{"formula": "NiVAsO6", "sg": "Cc", "xc": "r2SCAN+rVV10", "remark": "doubtful: it includes the strain energy of another functional's geometry", "ΔH_f [eV atom⁻¹]": -1.77}
{"formula": "Sn3GeSi8", "sg": "Cm", "xc": "GGA-PBEsol", "ΔH_f [eV atom⁻¹]": 0.12}
{"formula": "AuAl3", "sg": "Fm-3m", "xc": "PET-OMAD-S (machine-learned potential)", "ΔH_f [eV atom⁻¹]": -0.03}
{"formula": "ordered Mg0.2Zn0.8O", "sg": "R-3m", "xc": "PBE+D3(BJ)", "remark": "doubtful: it includes the strain energy of another functional's geometry", "ΔH_f [eV atom⁻¹]": -1.77}